DFT results

We ran r2SCAN on vacancy-mediated migration of Bi in hexagonal MoC (P6̄m2) (on Mo's site, paired with a vacancy of Mo) and found that its q_Bader(Bi) at the transition state is 0.98 e, its transition-state bismuth magnetic moment is 0 μ_B, its V_rel (saddle point) is 10.8 Å^3, its minimum Bi-C distance at the transition state is 2.41 Å and its minimum Bi-Mo distance at the transition state is 2.91 Å.

When vacancy-mediated migration of Bi in cubic CoSi₂ (Fm3̄m) (on Si's site, paired with a vacancy of Si) is calculated with r2SCAN, the Bader charge of Bi in the lowest-energy configuration is 0.38 e, the μ(Bi) in the lowest-energy state is 0 μ_B, the relaxation volume Ω_rel of the lowest-energy state is 4.3 Å^3, the nearest bismuth-cobalt separation in the lowest-energy state is 2.73 Å and the nearest bismuth-silicon separation in the lowest-energy state is 2.87 Å.

We ran r2SCAN on a Bi-on-Ni substitution in orthorhombic Ni₂Si (Pnma) (the lowest of the inequivalent sites) and found that its Bader charge on Bi is 0.39 e, its Bi site moment, m(Bi) is 0 μ_B, its relaxation volume is 19.9 Å^3, its shortest bismuth-nickel distance is 2.62 Å and its shortest bismuth-silicon distance is 2.66 Å.

We ran r2SCAN on a Bi-on-Al substitution in rhombohedral perovskite AlLaO₃ (charge 0, atom: Bi with 6 O at 2.19 to 2.20 Å, part of the defect) and found that its QTAIM atomic charge of Bi in the ground state is 1.90 e.

When a Bi-on-Si substitution in hexagonal Ti₃SiC₂ (P6₃/mmc) is calculated with r2SCAN, the Bader charge on Bi is -0.78 e, the Bi site moment, m(Bi) is 0 μ_B, the relaxation volume is 10.2 Å^3, the shortest bismuth-titanium distance is 2.77 Å and the shortest bismuth-silicon distance is 3.20 Å.